1. [Fe(C$_{2}$H$_{7}$O$_{7}$P$_{2}$)(H$_{2}$O)$_{5}$]⁺ = [Fe(C$_{2}$H$_{6}$O$_{7}$P$_{2}$)(H$_{2}$O)$_{4}$] + H$_{2}$O + H⁺ (aqueous), ligand, in any protonation state: 1-hydroxyethane-1,1-diphosphonate: PBE0-D3(BJ)/SMD//B3LYP-D4 with no outer waters and a literature proton hydration energy (remark: the same calculation in ωB97M-V/SMD missed its lab check; the method's mean absolute error on like measurements is 4.1 log units) pKa (25 °C) -1.3
2. conversion of aqueous [Cd(C$_{2}$H$_{4}$NO$_{2}$)(H$_{2}$O)$_{4}$]⁺ and H$_{2}$O into [Cd(C$_{2}$H$_{4}$NO$_{2}$)(OH)(H$_{2}$O)$_{4}$] and H⁺, ligand, in any protonation state: glycinate: ωB97M-V/SMD//B3LYP-D4 with no outer waters and a literature proton hydration energy (remark: this method missed its lab check; the method's mean absolute error on like measurements is 4.1 log units) pKa (25 °C) 14.8, standard molar Gibbs energy of reaction at 25 °C 84.2 kJ/mol
3. aqueous acid–base equilibrium [WO$_{2}$(C$_{3}$H$_{3}$O$_{4}$)$_{2}$(H$_{2}$O)] ⇌ H⁺ + [WO$_{2}$(C$_{3}$H$_{3}$O$_{4}$)$_{2}$(OH)]⁻, ligand, in any protonation state: malonate: r2SCAN-D4/SMD//B3LYP-D4 with no outer waters and a literature proton hydration energy (remark: the same calculation in ωB97M-V/SMD missed its lab check; the method's mean absolute error on like measurements is 4.0 log units) pKa (25 °C) -6.5
4. aqueous acid–base equilibrium [Mn(SO$_{4}$)(H$_{2}$O)$_{5}$] ⇌ H⁺ + [Mn(SO$_{4}$)(OH)(H$_{2}$O)$_{4}$]⁻, ligand, in any protonation state: sulfate: PBE0-D3(BJ)/SMD//B3LYP-D4 with 12 explicit outer waters (remark: the same calculation in ωB97M-V/SMD missed its lab check; the method's mean absolute error on like measurements is 2.2 log units) pKa (25 °C) 10.7
5. ionization of the monoanion [Sr(C$_{6}$H$_{5}$O$_{7}$)(H$_{2}$O)$_{5}$]⁻ to the dianion [Sr(C$_{6}$H$_{5}$O$_{7}$)(OH)(H$_{2}$O)$_{4}$]²⁻ and H⁺ in aqueous media, ligand, in any protonation state: citrate: PBE0-D3(BJ)/SMD//B3LYP-D4 with no outer waters and a literature proton hydration energy (remark: the same calculation in ωB97M-V/SMD missed its lab check; the method's mean absolute error on like measurements is 4.1 log units) pKa (25 °C) 19.4
6. aqueous acid–base equilibrium [Cd(SO$_{4}$)(H$_{2}$O)$_{5}$] ⇌ [Cd(SO$_{4}$)(OH)(H$_{2}$O)$_{3}$]⁻ + H⁺ + H$_{2}$O, ligand, in any protonation state: sulfate: LC-ωPBE-D3(BJ)/SMD//B3LYP-D4 with no outer waters and a literature proton hydration energy (remark: the same calculation in ωB97M-V/SMD missed its lab check; the method's mean absolute error on like measurements is 4.1 log units) pKa (25 °C) 12.5
7. aqueous acid–base equilibrium [Hf(C$_{2}$H$_{3}$O$_{2}$)$_{2}$(OH)$_{2}$(H$_{2}$O)$_{2}$] ⇌ H⁺ + [Hf(C$_{2}$H$_{3}$O$_{2}$)$_{2}$(OH)$_{3}$(H$_{2}$O)]⁻, ligand, in any protonation state: acetate: ωB97M-V/SMD//B3LYP-D4 with no outer waters and a literature proton hydration energy (remark: this method missed its lab check; the method's mean absolute error on like measurements is 4.1 log units) pKa (25 °C) 4.9, standard molar Gibbs energy of reaction at 25 °C 27.9 kJ/mol
8. the aqueous equilibrium [Au(C2H7NO)(H2O)]⁺ ⇌ [Au(C2H7NO)(OH)] + H⁺, ligand, in any protonation state: ethanolamine: r2SCAN-D4/SMD//B3LYP-D4 with no outer waters and a literature proton hydration energy (remark: the same calculation in ωB97M-V/SMD missed its lab check; the method's mean absolute error on like measurements is 4.0 log units) pKa (25 °C) 3.4
9. [Mn(C$_{4}$H$_{5}$O$_{6}$)(H$_{2}$O)$_{4}$]⁺ = [Mn(C$_{4}$H$_{4}$O$_{6}$)(H$_{2}$O)$_{3}$] + H$_{2}$O + H⁺ (aqueous), ligand, in any protonation state: L-tartrate: PBE0-D3(BJ)/SMD//B3LYP-D4 with 12 explicit outer waters (remark: the same calculation in ωB97M-V/SMD missed its lab check; the method's mean absolute error on like measurements is 2.2 log units) pKa (25 °C) 4.1
10. reaction of [Zr(C$_{2}$H$_{3}$O$_{2}$)(OH)(H$_{2}$O)$_{5}$]²⁺ with H$_{2}$O in water to give [Zr(C$_{2}$H$_{3}$O$_{2}$)(OH)$_{2}$(H$_{2}$O)$_{5}$]⁺ and H⁺, ligand, in any protonation state: acetate: LC-ωPBE-D3(BJ)/SMD//B3LYP-D4 with no outer waters and a literature proton hydration energy (remark: the same calculation in ωB97M-V/SMD missed its lab check; the method's mean absolute error on like measurements is 4.1 log units) pKa (25 °C) 5.4
11. the aqueous equilibrium [BaF(H2O)7]⁺ ⇌ [BaF(OH)(H2O)4] + 2 H2O + H⁺: r2SCAN-D4/SMD//B3LYP-D4 with no outer waters and a literature proton hydration energy (remark: the same calculation in ωB97M-V/SMD missed its lab check; the method's mean absolute error on like measurements is 4.0 log units) pKa (25 °C) 16.3
12. the aqueous equilibrium [Ca(C2H7O7P2)(H2O)5]⁺ ⇌ [Ca(C2H6O7P2)(H2O)5] + H⁺, ligand, in any protonation state: 1-hydroxyethane-1,1-diphosphonate: PBE0-D3(BJ)/SMD//B3LYP-D4 with no outer waters and a literature proton hydration energy (remark: the same calculation in ωB97M-V/SMD missed its lab check; the method's mean absolute error on like measurements is 4.1 log units) pKa (25 °C) 1.3
13. acid dissociation [CeF2(H2O)6]²⁺ ⇌ [CeF2(OH)(H2O)4]⁺ + H2O + H⁺ in water: PBE0-D3(BJ)/SMD//B3LYP-D4 with 12 explicit outer waters (remark: the same calculation in ωB97M-V/SMD missed its lab check; the method's mean absolute error on like measurements is 2.2 log units) pKa (25 °C) -0.1
14. aqueous acid–base equilibrium [Sr(C$_{2}$O$_{4}$)(H$_{2}$O)$_{6}$] ⇌ H⁺ + [Sr(C$_{2}$O$_{4}$)(OH)(H$_{2}$O)$_{5}$]⁻, ligand, in any protonation state: oxalate: r2SCAN-D4/SMD//B3LYP-D4 with 12 explicit outer waters (remark: the same calculation in ωB97M-V/SMD missed its lab check; the method's mean absolute error on like measurements is 2.6 log units) pKa (25 °C) 9.6
15. loss of one H⁺ and 3 H$_{2}$O from [Pb(C$_{2}$H$_{7}$NO)(H$_{2}$O)$_{4}$]²⁺ to give [Pb(C$_{2}$H$_{7}$NO)(OH)]⁺ in aqueous solution, ligand, in any protonation state: ethanolamine: r2SCAN-D4/SMD//B3LYP-D4 with no outer waters and a literature proton hydration energy (remark: the same calculation in ωB97M-V/SMD missed its lab check; the method's mean absolute error on like measurements is 4.0 log units) pKa (25 °C) 6.4
16. the aqueous equilibrium [Pb(C3H2O4)(H2O)3] + 2 H2O ⇌ [Pb(C3H2O4)(OH)(H2O)4]⁻ + H⁺, ligand, in any protonation state: malonate: PBE0-D3(BJ)/SMD//B3LYP-D4 with 12 explicit outer waters (remark: the same calculation in ωB97M-V/SMD missed its lab check; the method's mean absolute error on like measurements is 2.2 log units) pKa (25 °C) 10.2
17. [Cr(C$_{6}$H$_{6}$O$_{7}$)(H$_{2}$O)$_{4}$]⁺ = [Cr(C$_{6}$H$_{5}$O$_{7}$)(H$_{2}$O)$_{3}$] + H$_{2}$O + H⁺ (aqueous), ligand, in any protonation state: citrate: r2SCAN-D4/SMD//B3LYP-D4 with no outer waters and a literature proton hydration energy (remark: the same calculation in ωB97M-V/SMD missed its lab check; the method's mean absolute error on like measurements is 4.0 log units) pKa (25 °C) -5.2
18. reaction [Fe(C$_{2}$H$_{3}$N$_{3}$)$_{2}$(H$_{2}$O)$_{4}$]³⁺ ⇌ [Fe(C$_{2}$H$_{3}$N$_{3}$)$_{2}$(OH)(H$_{2}$O)$_{3}$]²⁺ + H⁺ in aqueous solution, ligand, in any protonation state: 1,2,4-triazole: LC-ωPBE-D3(BJ)/SMD//B3LYP-D4 with no outer waters and a literature proton hydration energy (remark: the same calculation in ωB97M-V/SMD missed its lab check; the method's mean absolute error on like measurements is 4.1 log units) pKa (25 °C) -6.1
19. the aqueous equilibrium [Pt(C3H4N2)(H2O)3]²⁺ ⇌ [Pt(C3H4N2)(OH)(H2O)2]⁺ + H⁺, ligand, in any protonation state: imidazole: ωB97M-V/SMD//B3LYP-D4 with 12 explicit outer waters plus a DLPNO-CCSD(T) correction found without them (remark: the same calculation in ωB97M-V/SMD missed its lab check; the method's mean absolute error on like measurements is 1.9 log units) pKa (25 °C) -0.2
20. the aqueous equilibrium [Sn(H2PO4)(OH)3(H2O)2] ⇌ [Sn(HPO4)(OH)3(H2O)2]⁻ + H⁺, ligand, in any protonation state: phosphate: ωB97M-V/SMD//B3LYP-D4 with no outer waters and a literature proton hydration energy (remark: this method missed its lab check; the method's mean absolute error on like measurements is 4.1 log units) pKa (25 °C) 0.3, standard molar Gibbs energy of reaction at 25 °C 1.7 kJ/mol